[PBE0-D3(BJ)//ωB97X-D3(BJ)] dissociative electron ionisation of an isolated HfOBr2 molecule giving neutral HfOBr, Br⁺ and 2 outgoing electrons (remark: not checked against measurements): thermochemical threshold at 0 K = 16.02 eV
[PBE0-D3(BJ)//ωB97X-D3(BJ)] the gas-phase dissociative electron attachment e⁻ + CH2NHMe → NHMe⁻ + CH2, parent molecule: methylaminomethyl radical (remark: not checked against measurements): thermochemical threshold at 0 K = 3.95 eV
[B2GP-PLYP-D3(BJ)//ωB97X-D3(BJ)] gas-phase dissociative ionization e⁻ + WO2Me2 → W(O)Me2 + O⁺ + 2 e⁻ (remark: not checked against measurements; a ground state's spin is unsure): thermochemical threshold at 0 K = 21.58 eV
[PBE0-D3(BJ)//ωB97X-D3(BJ)] gas-phase dissociative ionization e⁻ + GeH2(tBu) → GeH2 + tBu⁺ + 2 e⁻ (remark: not checked against measurements): thermochemical threshold at 0 K = 8.53 eV
[ωB97M-V//ωB97X-D3(BJ)] gas-phase dissociative electron attachment e⁻ + SiI(OMe) → SiI⁻ + OCH3 (remark: not checked against measurements): thermochemical threshold at 0 K = 3.29 eV
[B2GP-PLYP-D3(BJ)//ωB97X-D3(BJ)] the gas-phase dissociative ionization e⁻ + ZrCl4(OMe2) → ZrCl4 + Me2O⁺ + 2 e⁻ (remark: not checked against measurements): thermochemical threshold at 0 K = 10.63 eV
[CCSD(T)//ωB97X-D3(BJ)] gas-phase ion-pair formation e⁻ + CuEt → Cu⁻ + C2H5⁺ + e⁻ (remark: not checked against measurements): thermochemical threshold at 0 K = 9.17 eV
[r2SCAN-D4//ωB97X-D3(BJ)] dissociative electron attachment to gas-phase MnH2 yielding H⁻ and MnH (remark: not checked against measurements; a ground state's spin is unsure): thermochemical threshold at 0 K = 2.24 eV
[r2SCAN-D4//ωB97X-D3(BJ)] gas-phase dissociative electron attachment e⁻ + HfCpBr2 → HfBr2 + Cp⁻ (remark: not checked against measurements): thermochemical threshold at 0 K = 3.03 eV
[CCSD(T)//ωB97X-D3(BJ)] dissociative electron ionisation of an isolated RuH2F molecule giving neutral RuHF, H⁺ and 2 outgoing electrons (remark: not checked against measurements; a species has a lower, rearranged form; a ground state's spin is unsure): thermochemical threshold at 0 K = 15.89 eV
[PBE0-D3(BJ)//ωB97X-D3(BJ)] the gas-phase dissociative electron attachment e⁻ + SiMe3(Me-amd) → SiMe2(Me-amd) + CH3⁻, Me-amd: N,N'-dimethylacetamidinato (remark: not checked against measurements): thermochemical threshold at 0 K = 3.48 eV
[r2SCAN-D4//ωB97X-D3(BJ)] dissociative (e,2e) reaction of gas-phase ZnI leading to I⁺ and atomic Zn (remark: not checked against measurements): thermochemical threshold at 0 K = 11.68 eV
[CCSD(T)//ωB97X-D3(BJ)] the gas-phase dissociative electron attachment e⁻ + MoHF3 → MoHF2 + F⁻ (remark: not checked against measurements): thermochemical threshold at 0 K = 1.83 eV
[B2GP-PLYP-D3(BJ)//ωB97X-D3(BJ)] dissociative ionization of gas-phase NClBr2 by electron impact to give NClBr⁺ + Br + 2e⁻ (remark: not checked against measurements): thermochemical threshold at 0 K = 10.82 eV
[r2SCAN-D4//ωB97X-D3(BJ)] dissociative ionization of gaseous Mo(C6H6)(CO) by electron impact to give Mo(CO) + C6H6⁺ + 2 e⁻ (remark: not checked against measurements; the double hybrid and the other functionals disagree): thermochemical threshold at 0 K = 11.49 eV
[r2SCAN-D4//ωB97X-D3(BJ)] the gas-phase dissociative electron attachment e⁻ + PH2(NCO) → PH(NCO)⁻ + H (remark: not checked against measurements): thermochemical threshold at 0 K = 1.67 eV
[r2SCAN-D4//ωB97X-D3(BJ)] gas-phase dissociative ionization e⁻ + CoCp(CO)(PH3) → CoCp(CO) + PH3⁺ + 2 e⁻ (remark: not checked against measurements; the double hybrid and the other functionals disagree): thermochemical threshold at 0 K = 10.97 eV
[CCSD(T)//ωB97X-D3(BJ)] gas-phase electron-impact dissociative ionization e + BCl3(PH3) → BCl3⁺ + PH3 + 2e (remark: not checked against measurements): thermochemical threshold at 0 K = 11.75 eV
[B2GP-PLYP-D3(BJ)//ωB97X-D3(BJ)] the gas-phase ion-pair formation e⁻ + InH2(OH) → InH2⁺ + OH⁻ + e⁻ (remark: not checked against measurements): thermochemical threshold at 0 K = 8.84 eV
[r2SCAN-D4//ωB97X-D3(BJ)] gas-phase dissociative electron attachment e⁻ + AlMe2(Me-amd) → AlMe2⁻ + Me-amd, Me-amd: N,N'-dimethylacetamidinato (remark: not checked against measurements): thermochemical threshold at 0 K = 4.16 eV
[ωB97M-V//ωB97X-D3(BJ)] gas-phase dissociative electron attachment e⁻ + Zr(vinyl)(OMe)3 → Zr(vinyl)(OMe)2⁻ (rearranged) + OCH3 (remark: not checked against measurements; a ground state's spin is unsure): thermochemical threshold at 0 K = 4.72 eV
[r2SCAN-D4//ωB97X-D3(BJ)] gas-phase dissociative ionization e⁻ + nPrCHO → CH2CH2CHO⁺ (much stretched) + CH3 + 2 e⁻, parent molecule: butanal (remark: DFT may falsely share the charge between the ion's pieces): thermochemical threshold at 0 K = 11.61 eV
[r2SCAN-D4//ωB97X-D3(BJ)] dissociative electron attachment to gas-phase HfCl2(NH2) yielding Cl⁻ and HfCl(NH2) (remark: not checked against measurements; the spin-orbit correction may lower a closed shell slightly too much): thermochemical threshold at 0 K = 1.93 eV
[ωB97M-V//ωB97X-D3(BJ)] dissociative electron capture by gaseous BOI to give BO⁻ and atomic iodine (remark: not checked against measurements): thermochemical threshold at 0 K = 0.97 eV
[r2SCAN-D4//ωB97X-D3(BJ)] dissociative electron ionisation of an isolated (CH2SiH3)2 molecule giving neutral SiH3CH2CH2SiH2, H⁺ and 2 outgoing electrons, parent molecule: 1,4-disilabutane (remark: not checked against measurements): thermochemical threshold at 0 K = 17.33 eV
[B2GP-PLYP-D3(BJ)//ωB97X-D3(BJ)] the gas-phase dissociative electron attachment e⁻ + Ru(OH) → Ru⁻ + OH (remark: not checked against measurements; an atom's spin-orbit lowering may be too small): thermochemical threshold at 0 K = 2.40 eV
[PBE0-D3(BJ)//ωB97X-D3(BJ)] the gas-phase dissociative ionization e⁻ + SnCl4(py) → SnCl4 + pyridine⁺ + 2 e⁻, py: pyridine (remark: not checked against measurements): thermochemical threshold at 0 K = 9.62 eV
[PBE0-D3(BJ)//ωB97X-D3(BJ)] dissociative electron attachment to gas-phase InF2I yielding F⁻ and InFI (remark: not checked against measurements): thermochemical threshold at 0 K = 1.02 eV
[B2GP-PLYP-D3(BJ)//ωB97X-D3(BJ)] gas-phase dissociative electron attachment e⁻ + tBuCHO → tBu⁻ + HCO, parent molecule: 2,2-dimethylpropanal (remark: not checked against measurements): thermochemical threshold at 0 K = 3.45 eV
[B2GP-PLYP-D3(BJ)//ωB97X-D3(BJ)] gas-phase dissociative ionization e⁻ + ZnEt(SiMe3) → Zn(SiMe3)⁺ + C2H5 + 2 e⁻ (remark: not checked against measurements): thermochemical threshold at 0 K = 8.49 eV
[B2GP-PLYP-D3(BJ)//ωB97X-D3(BJ)] gas-phase dissociative ionization e⁻ + Ti(NH2)(NMe2) → Ti(NMe2) + NH2⁺ + 2 e⁻ (remark: not checked against measurements; a structure keeps a stray imaginary mode; a ground state's spin is unsure): thermochemical threshold at 0 K = 15.18 eV
[PBE0-D3(BJ)//ωB97X-D3(BJ)] gas-phase dissociative ionization e⁻ + GaMe2(vinyl) → GaMe2⁺ + C2H3 + 2 e⁻ (remark: not checked against measurements): thermochemical threshold at 0 K = 9.40 eV